First-principles data

According to transition-state theory on r²SCAN+rVV10, (cyclopentadienyl)indium adsorbed on a full inhibitor layer of aniline (bound by aniline → C6H6N* + ½ H2; 4.5 per nm²), less one molecule per cell, on clean TiN(100) surface (surface cell area 1.78 nm²) (remark: not checked against measurements; its electronic state is in doubt; with estimated vibrations) has an activation energy for molecular desorption from the Arrhenius equation at 250 °C of 0.41 eV, a lg(A/s⁻¹) for desorption of the undissociated molecule, T = 250 °C of 16.1, a log10 of the molecular desorption rate constant in s⁻¹ at 150 °C of 11.2, a log10 of the molecular desorption rate constant in s⁻¹ at 250 °C of 12.2 and a log10 of the molecular desorption rate constant in s⁻¹ at 350 °C of 12.8.
At the r²SCAN+rVV10 level, the reaction Ru(tmm)(CO)3 → Ru(tmm)(CO)2* + CO (Ru(tmm)(CO)3 = tricarbonyl(trimethylenemethane)ruthenium) at a full inhibitor layer of (dimethylamino)trimethylsilane (bound by SiMe3(NMe2) → SiC3H9* + C2H6N*; 0.8 per nm²) on bare amorphous HfO2 (1.19 nm² cell) (remark: one patch of a glass that a learned potential made) shows a Ru–O distance between the reacting atoms in the transition state of 2.74 angstrom and a Ru–C distance between the reacting atoms in the transition state of 2.54 angstrom.
At the r²SCAN+rVV10 level, tris(acetylacetonato)ruthenium adsorbed on a full inhibitor layer of butanethiol (bound by BuSH → C4H9S* + ½ H2; 5.7 per nm²) on clean Ru(0001) surface (surface cell area 1.57 nm²) (remark: not checked against measurements) shows an adsorption energy for molecular (undissociated) adsorption, negative if favorable of -0.77 eV.
At the r²SCAN+rVV10 level, the reaction MoCp2H2 → C10H11Mo* + H* (by C-H scission; MoCp2H2 = bis(cyclopentadienyl)dihydridomolybdenum) at a full inhibitor layer of aniline (bound by aniline → C6H6N* + ½ H2; 2.7 per nm²) on bare W(110) (1.48 nm² cell) (remark: an unconfirmed saddle; the inhibitors move aside, over an unknown barrier) shows a C–H distance between the reacting atoms in the transition state of 1.42 angstrom, a H–W distance between the reacting atoms in the transition state of 1.83 angstrom and a C–W distance between the reacting atoms in the transition state of 2.90 angstrom.
According to r²SCAN+rVV10, the reaction O-[C3H9Si]* + Si(OH)(OtBu)3 → O-Si(OtBu)3* + [C3H9Si]OH (Si(OH)(OtBu)3 = tris(tert-butoxy)(hydroxy)silane) at a full inhibitor layer of (dimethylamino)trimethylsilane (bound by SiMe3(NMe2) + H* → SiC3H9* + C2H7N; 2.8 per nm²), less one molecule per cell, on a-SiO$_{2}$ (4.1 OH/nm²) (surface cell area 1.45 nm²) (remark: not checked against measurements; one patch of a glass that a learned potential made; the slab has a lower form) has an adsorbed-product state energy with respect to the isolated reactants of 0.08 eV and a reaction energy from the separated reactants to the separated products of 0.36 eV.